Calculated properties

With DFT (r2SCAN), we obtain for the (0001) surface of Ce2O3 (P-3m1) (5.9 Å film) (remark: doubtful: it includes the strain energy of another functional's geometry) a specific surface energy of 0.78 J m⁻².

Experiment gives Zr (α (hcp), P63/mmc) a mean surface energy of 1.9 J/m². With MACE-MPA-0 (machine-learned potential), we obtain for alpha-zirconium(0001) (d_slab = 15.4 Å) a specific surface energy of 1.46 J m⁻².

With DFT-LDA, we obtain for the (101) face of Cr2In intermetallic (I4/mmm) (d_slab = 8.6 Å) (remark: doubtful: it includes the strain energy of another functional's geometry) a specific surface energy of 1.99 J m⁻².

Calculations on the (100) face of Ru3Ir intermetallic (Imm2) (d_slab = 5.4 Å) with PET-OMAD-S (machine-learned potential) yield a specific surface energy of 3.67 J m⁻².

With DFT (PBE), we obtain for CdI2-type rhodium ditelluride(10-10) (d_slab = 16.9 Å) (remark: doubtful: it includes the strain energy of another functional's geometry) a specific surface energy of 0.63 J m⁻².

With SevenNet-l3i5 (machine-learned potential), we obtain for the (010) surface of Zr2SiGe (P21/m) (5.8 Å film) a specific surface energy of 1.54 J m⁻².

With DFT (PBE), we obtain for the (001) face of TiAu4 intermetallic (I4/m) (d_slab = 5.9 Å) (remark: doubtful: it includes the strain energy of another functional's geometry) a specific surface energy of 1.57 J m⁻².

Calculations on alpha-gallium sesquioxide(0001) (d_slab = 4.5 Å) with r²SCAN+D3(BJ) (remark: doubtful: it includes the strain energy of another functional's geometry) yield a specific surface energy of 1.77 J m⁻².

With DFT (PBE), we obtain for the (010) surface of WMoSi4 (Pmmn) (15.7 Å film) a specific surface energy of 2.42 J m⁻².

Calculations on Al1 As1 In1 Sb1(11-20) (R3m) (d_slab = 6.5 Å) with DFT (PBE) (remark: doubtful: it includes the strain energy of another functional's geometry) yield a specific surface energy of 0.51 J m⁻².

Calculations on the (11-20) surface of CdSnSb2 (R3m) (4.7 Å film) with PET-OMAD-S (machine-learned potential) yield a specific surface energy of 0.35 J m⁻².

With PBE+D3, we obtain for alpha-quartz germanium(IV) oxide(0001) (d_slab = 5.7 Å) (remark: doubtful: it includes the strain energy of another functional's geometry) a specific surface energy of 1.74 J m⁻².